Calculated properties

compound, symmetry, case, functional, remark, result
adsorbed W monomer on Si(100)-(2×1) with one H at each end of every surface dimer, -, surface reaction allowed, PBEsol, "the same calculation in r2SCAN+rVV10 missed its lab check; an atom lies within the surface; it reacts with the surface, and a lower structure may well be missing", "adatom binding energy Eb, free-atom reference (positive = bound) 6.10 eV"
amorphous Ga-Zn oxide (Ga:Zn = 1:5), -, "O atom (bonded to 1 Ga and 2 Zn; 2.35 Å from the defect) at an O vacancy holding one H (charge -1; as H on metal; the missing O was bonded to 1 Ga and 3 Zn; nearest metals Zn at 1.6 Å, Zn at 2.2 Å, Zn at 2.2 Å, Ga at 2.3 Å and Zn at 3.3 Å)", LAK on r2SCAN geometries, "such values missed their lab check; a learned potential made the glass; it may ionize in a larger cell; metals trap two of the electrons, and in HSE06 such forms are almost never as stable as charge +1", NQCC C_Q for ¹⁷O 3.53 MHz
O vacancy near the HfO2-on-Ge(001) interface after H addition to the defect, -, 0.4 Å deep in a-HfO2 from interface 1 (top (001) surface of Ge), HISS, one site in one model; the passivant doesn't stay bonded at the defect; includes a wider rearrangement of the stack; not checked against measurements, "defect passivation energy with chemical potentials set by H2 molecules (Fermi energy at Ge midgap, negative if exothermic) -1.25 eV"
bare m-HfO2(-111) surface, -, "F atom (bonded to Cl, and to Hf of the surface; F-Cl 1.93 Å, F-surface Hf 2.20 Å) of intact adsorbed ClF3, adsorbed at a surface density of 0.76 × 10¹⁴ per cm²", HSE06 ΔSCF on r2SCAN+rVV10 geometries, "not checked against measurements; at best metastable, as a reacted form is lower; less sure, as electrons probably drifted into a level that the hole pulls down", F 1s XPS chemical shift with respect to the F atom of gas-phase ClF3 that is bound to Cl and lies 1.71 Å from its non-hydrogen neighbour -2.29 eV
the reaction CH3CH2OH* → CH2CH2OH* + H* on Ir(111) precovered with 2.9 PF3 per nm², -, 1.03 nm² cell, harmonic transition-state theory on RPBE//rev-vdW-DF2, any barrier to entering the layer is left out, log10 of the unblocked reaction probability per gas-surface encounter at 300 °C (no blocking by the layer) -13.6
a-InGaZnO (In:Ga:Zn = 2:3:1), -, "Zn atom (neighbours O at 1.96, 1.99, 2.04 and 2.07 Å; nearest metal Ga at 2.62 Å; 3.15 Å from the defect) at an O vacancy holding one H (charge 0; as H on metal; the missing O was bonded to 3 In; nearest metals In at 2.0 Å, In at 2.1 Å, Ga at 2.4 Å, In at 2.6 Å and Ga at 3.1 Å)", HSE06 on r2SCAN geometries, not checked against measurements; a learned potential made the glass; it may ionize in a larger cell; the isotropic part lacks core polarization; this form is never the stable one in HSE06, isotropic value of the ⁶⁷Zn hyperfine A tensor 59.2 MHz; ⁶⁷Zn hyperfine tensor eigenvalue closest to zero 49.2 MHz; intermediate-magnitude principal component of the zinc-67 hyperfine interaction 55.1 MHz; ⁶⁷Zn hyperfine tensor eigenvalue of greatest magnitude 73.4 MHz
a-InGaZnO (In:Ga:Zn = 10:1:1), -, "In atom (bonded to 6 O; 3.28 Å from the defect) at an O vacancy holding one H (charge +1; as H on metal; the missing O was bonded to 1 In, 1 Ga and 1 Zn; nearest metals Ga at 1.8 Å, Zn at 2.0 Å, In at 2.2 Å, In at 3.3 Å and In at 3.7 Å)", r2SCAN, "such values missed their lab check, which had only other elements; a learned potential made the glass; the structure isn't a minimum in HSE06", ¹¹⁵In quadrupole coupling C_Q (eQV_zz/h) 195 MHz; electric field gradient asymmetry parameter 0.48
an α-In2Se3-type monolayer of Al2Se3, -, "in a form that is polar, but stacked as AbBaC, on the polar form's lattice", r2SCAN, not checked against measurements, E − E_polar 0.03 meV per 5-atom cell
bixbyite indium oxide, "Ia-3, no. 206", "Te dopant on an O site (TeO), total magnetization (μB): 0 for q = +6, 1 for q = +5, metastable minimum for q = +6", HSE06, "it has rearranged away from the named sites; a lower state was found; one charge is never the lowest (negative U); an unsure charge correction; one vibration describes it poorly; from an extrapolated curve; such barriers missed their lab check, and real ones can be far lower", "classical barrier to electron trapping by the defect in charge state +6, from configuration-coordinate curves 0.12 eV; Marcus barrier for conduction-band electron capture by the +6 charge state 0.04 eV"
"CH3N(CH2)CH2* → CH2N(CH2)CH2* + H*, Al/Cu-terminated η2-CuAl(001), axes b < c < a", -, -, optB88-vdW//rev-vdW-DF2, the same calculation in rev-vdW-DF2 missed its lab check, "forward barrier Ea,fwd, referenced to the adsorbed reactant 1.39 eV"
glassy La2Hf2O7, -, "reaction La-O + H2O → La-OH + H-O of one molecule with one La-O bond, one 2.5 Å La–O bond selected for low product energy, attacked La with 7 O neighbours, leaving O with 2 Hf and 1 La neighbours at 105° and 108° to the bond", r2SCAN on r2SCAN+rVV10 geometries, "barely checked against measurements; a learned potential made the glass; other bonds change too; probably about 0.2 eV too low, to judge by coupled cluster on molecules; the search is unsure in glasses with a metal; the attacked bond doesn't fully break; the energy may include a settling of the glass", TS energy (relative to the isolated molecule and bare glass) 0.08 eV
"strontium and tantalum co-doped tetragonal-phase Hf0.5Zr0.5O2 (P42/nmc), at 6.25% and 12.5% of cation sites, respectively", -, "zero external stress, random alloy modelled by one Hf13Zr13Ta4Sr2O64 SQS", r2SCAN+rVV10, "the tetragonal cell is distorted, and is tetragonal only on average", cell volume per cation 33.69 Å3
"(Na, Al)-codoped w-ZnO with Na on 4.17% and Al on 4.17% of cation sites", -, "σ = 0, Zn44Na2Al2O48 SQS (one configuration), homogeneous P reversal, wurtzite → h-BN-like → inverted wurtzite", r2SCAN, the same calculation in r2SCAN+rVV10 missed its lab check; real films switch at far lower fields, "intrinsic coercive field from the maximum slope of the switching path, forward 19.1 MV/cm; backward intrinsic coercive field (maximum-slope estimate from the switching path) 19.1 MV/cm"
reaction SiH3CH3* → SiH2CH3* + H* on Si-terminated IrSi(011) (axes b < a < c) precovered with 2.5 CH2CHCH2 per nm², -, supercell area of 1.57 nm², harmonic transition-state theory on rev-vdW-DF2, this method missed its lab check on clean surfaces' barriers; any barrier to entering the layer is left out, log10 of the unblocked reaction probability per gas-surface encounter at 300 °C (no blocking by the layer) -3.4
gas-phase oxidative addition MoHCp(CO)2 + N2H4 → MoH(NH2)2Cp(CO)2, -, -, ωB97M-V on a saddle from the learned potential OrbMol-v2, not checked against measurements; DFT didn't confirm this saddle, saddle-point electronic energy on the singlet PES relative to the reactant asymptote 107.9 kJ/mol
the reaction C2* → 2 C* on Si-terminated HfSi(210) (axes b < c < a), -, -, harmonic transition-state theory on r2SCAN+rVV10//rev-vdW-DF2, the same calculation in rev-vdW-DF2 missed its lab check on barriers; the surface itself rearranges; the saddle has no imaginary mode on a rigid slab, "log10 of the site-normalized backward rate constant in s⁻¹ at unit coverages, 300 °C 6.1"